Computed values

formula & symmetry & system & functional & calculated smallest direct gap [eV] \\
\hline
BaSrIn2O5 & Cc & +0.5% uniaxial strain along [100] & HSE06@PBE & 2.203 \\